Formula, System, Method, Remark, Result
Ti(NMe2)4 adsorbed on bare anatase TiO2(101), "molecular adsorbate, areal density 0.52 nm⁻²", RPBE-D3//r²SCAN+rVV10, "not checked against measurements; partly dissociated, with a bond stretched by over 18%; at best metastable, as a reacted form is lower in r2SCAN+rVV10", adsorption energy (negative if bound) -1.62 eV
Ti(CH3CH(CH3)O)4 adsorbed on Si-terminated C54-TiSi2(111) precovered with 8.8 Si per nm², supercell area of 1.82 nm², rev-vdW-DF2, this method missed its lab check on clean surfaces; the search may have missed a lower arrangement of the layer, adsorption energy (negative if bound) -1.76 eV
BH3 adsorbed on the bare (111) facet of Rh, "molecular adsorbate, areal density 1.01 nm⁻²", rev-vdW-DF2, "the same calculation in r2SCAN+rVV10 missed its lab check; counts from the monomer, though the vapour can be largely dimers", adsorption energy (negative if bound) -2.68 eV
"CO2* on CO-precovered Mo(110), 10.7 CO nm⁻²", supercell area of 1.12 nm², r²SCAN+rVV10//rev-vdW-DF2, the same calculation in rev-vdW-DF2 missed its lab check on clean surfaces, adsorption energy (negative if bound) -0.17 eV
Al(N(CH3)2)(C2H5)2 adsorbed on Al/Sc-terminated Al3Sc(111), -, RPBE//rev-vdW-DF2, the same calculation in rev-vdW-DF2 missed its lab check, "adsorption energy (negative if bound) -0.30 eV; formation energy (against Al(s), CH4(g), NH3(g) and H2(g)) 5.03 eV"
"H2O adsorbed on Si0.5Ge0.5(100), with OH on each dimer's Si and H on its Ge, on alternate sides of the row", "coverage 0.82 per nm², intact", HSE06-D3//r²SCAN+rVV10, not checked against measurements; one random arrangement of the alloy, adsorption energy (negative if bound) -0.65 eV
"SiMe3(NHSiMe3) adsorbed on fluorinated monoclinic ZrO2(-111), with 18.0 F per nm²", "coverage 0.75 per nm², intact", HSE06-D3//r²SCAN+rVV10, "not checked against measurements; the surface is metastable, as it has a lower form; a bond of the surface opens", adsorption energy (negative if bound) -0.97 eV
thiophene adsorbed on bare monoclinic HfO2(-111), "molecular adsorbate, areal density 0.76 nm⁻²", r²SCAN+rVV10, not checked against measurements, adsorption energy (negative if bound) -1.07 eV
Ru(chd)(CO)3 adsorbed on Ru(0001) precovered with 1.3 chd per nm², "1.59 nm² cell, chd: 1,3-cyclohexadiene", optB88-vdW//rev-vdW-DF2, the same calculation in rev-vdW-DF2 missed its lab check on clean surfaces; the search may have missed a lower arrangement of the layer, adsorption energy (negative if bound) -3.45 eV; change in adsorption energy from the clean surface (positive if weaker) 0.00 eV
H2 adsorbed on amorphous InGaZnO4 with 6.9 OH per nm², "coverage 0.86 per nm², intact", r²SCAN+rVV10, "not checked against measurements; one small patch, and a learned potential made the glass; the surface is metastable, as it has a lower form", adsorption energy (negative if bound) -0.14 eV
"iPrNH2 adsorbed on hydroxylated α-Al2O3(0001), with 15.3 bridging OH per nm²", "molecular adsorbate, areal density 0.73 nm⁻²", r²SCAN+rVV10, not checked against measurements, adsorption energy (negative if bound) -0.65 eV
H2S adsorbate on hexagonal La2O3(0001) bearing 10.0 OH per nm² from hydroxylation, "molecular adsorbate, areal density 0.83 nm⁻²", HSE06-D3//r²SCAN+rVV10, "not checked against measurements; one of several forms of this termination; the surface is metastable, as it has a lower form; at best metastable, as a reacted form is lower in r2SCAN+rVV10", adsorption energy (negative if bound) -0.61 eV
adsorbed IrCl(CO)3 on Al/Ir-terminated IrAl(110), -, r²SCAN+rVV10//rev-vdW-DF2, "the same calculation in rev-vdW-DF2 missed its lab check; some starts fell apart, so it may be short-lived", "adsorption energy (negative if bound) -3.49 eV; formation energy (against Ir(s), CH4(g), H2O(g), HCl(g) and H2(g)) 3.70 eV"
trimethyl gallium adsorbed on the bare (10-10) facet of GaN, "molecular adsorbate, areal density 1.01 nm⁻²", ωB97M-V//r²SCAN+rVV10, "not checked against measurements; at best metastable, as a reacted form is lower in r2SCAN+rVV10", adsorption energy (negative if bound) -1.75 eV
"WCl5 on dehydrated amorphous SiO2 with strained, exposed Si and 1.4 free OH/nm²", "molecular adsorbate, areal density 0.69 nm⁻²", HSE06-D3//r²SCAN+rVV10, "the same calculation in r2SCAN+rVV10 missed its lab check; one small patch, and a learned potential made the glass; the surface is metastable, as it has a lower form; at best metastable, as a reacted form is lower in r2SCAN+rVV10; a bond of the surface opens", adsorption energy (negative if bound) -1.48 eV
"I2 adsorbate on NiSi2(111), Si-terminated", -, rev-vdW-DF2, this method missed its lab check, adsorption energy (negative if bound) -0.95 eV; formation energy (against HI(g) and H2(g)) -0.94 eV
Al(N(CH3)2)2F on the Al termination of Al3Ta(110), -, RPBE//rev-vdW-DF2, the same calculation in rev-vdW-DF2 missed its lab check, "adsorption energy (negative if bound) -1.66 eV; formation energy (against Al(s), CH4(g), NH3(g), HF(g) and H2(g)) 1.32 eV"
H2O adsorbed on bare In0.5Ga0.5As(110), "coverage 0.69 per nm², intact", RPA@PBEsol//r²SCAN+rVV10, this method missed its lab check; the alloy is an ordered stand-in, adsorption energy (negative if bound) -0.72 eV
"trisilylamine adsorbed on fluorinated wurtzite ZnO(10-10), with 11.9 F per nm²", "molecular adsorbate, areal density 0.75 nm⁻²", HSE06-D3//r²SCAN+rVV10, "not checked against measurements; the surface is metastable, as it has a lower form; a bond of the surface opens", adsorption energy (negative if bound) -1.02 eV
"SiF4 on p(2×2)-O/Ir(111), 0.25 ML O in fcc hollows", "molecular adsorbate, areal density 0.98 nm⁻²", vdW-DF2, not checked against measurements, adsorption energy (negative if bound) -0.29 eV
"EtOH adsorbed on hydroxylated bixbyite In2O3(111), with 3.4 bridging OH per nm²", "molecular adsorbate, areal density 0.56 nm⁻²", rev-vdW-DF2//r²SCAN+rVV10, not checked against measurements, adsorption energy (negative if bound) -1.10 eV
SiH2I2_ad on the Si termination of tetragonal MoSi2(112) already bearing O adatoms at an areal density of 12.1 nm⁻², supercell area of 1.24 nm², rev-vdW-DF2, this method missed its lab check on clean surfaces; the surface itself rearranges; the layer has a lower arrangement that the search missed; may include a further rebuilding of the surface, adsorption energy (negative if bound) -0.72 eV
CH3NCH2 adsorbed on Si-terminated NbSi2(10-12), -, optB88-vdW//rev-vdW-DF2, the same calculation in rev-vdW-DF2 missed its lab check, "adsorption energy (negative if bound) -1.84 eV; formation energy (against CH4(g), NH3(g) and H2(g)) 1.21 eV"
"MgCp2 adsorbed on Si(111), with one H on each top Si atom", "molecular adsorbate, areal density 0.87 nm⁻²", rev-vdW-DF2//r²SCAN+rVV10, not checked against measurements, adsorption energy (negative if bound) -0.37 eV
SiMe2(NMe2)2 adsorbed on a free monolayer of MoS2, "molecular adsorbate, areal density 0.72 nm⁻²", RPBE-D3//r²SCAN+rVV10, not checked against measurements, adsorption energy (negative if bound) -0.61 eV
AlEt3 adsorbed on amorphous Si3N4 with 4.3 NH2 and 4.3 NH per nm², "molecular adsorbate, areal density 0.86 nm⁻²", r²SCAN+rVV10, "not checked against measurements; one small patch, and a learned potential made the glass; counts from the monomer, though the vapour can be largely dimers; the surface is metastable, as it has a lower form", adsorption energy (negative if bound) -1.79 eV
"CH3NH2 adsorbate on Al3Ti(110), Al-terminated", -, rev-vdW-DF2, this method missed its lab check, "adsorption energy (negative if bound) -1.04 eV; formation energy (against CH4(g), NH3(g) and H2(g)) -0.01 eV"
"SiH2Br2 adsorbate on Mo3Si(110), Si-terminated", -, RPBE//rev-vdW-DF2, "the same calculation in rev-vdW-DF2 missed its lab check; some starts fell apart, so it may be short-lived", "adsorption energy (negative if bound) -0.83 eV; formation energy (against HBr(g), SiH4(g) and H2(g)) -2.21 eV"
Si2H6 adsorbed on Ni/Si-terminated NiSi(111) precovered with 1.9 acac per nm², "1.54 nm² cell, acac: acetylacetonate", optB88-vdW//rev-vdW-DF2, the same calculation in rev-vdW-DF2 missed its lab check on clean surfaces, adsorption energy (negative if bound) -0.59 eV
"AlCl3 on O-terminated TiN(111), with 1 ML O in the next-layer N sites and 1/3 of the O atoms capped by H", "molecular adsorbate, areal density 1.08 nm⁻²", vdW-DF2, "not checked against measurements; an idealized termination; counts from the monomer, though the vapour can be largely dimers", adsorption energy (negative if bound) -2.06 eV
MoO2Cl2 adsorbate on a clean bixbyite Y2O3(111) slab, "molecular adsorbate, areal density 0.52 nm⁻²", rev-vdW-DF2//r²SCAN+rVV10, "not checked against measurements; partly dissociated, with a bond stretched by over 18%; at best metastable, as a reacted form is lower in r2SCAN+rVV10", adsorption energy (negative if bound) -2.95 eV
"Hf(NMe2)4 adsorbed on 4H-SiC(0001), with one H on each top Si atom", "molecular adsorbate, areal density 1.02 nm⁻²", RPBE-D3//r²SCAN+rVV10, not checked against measurements, adsorption energy (negative if bound) -0.64 eV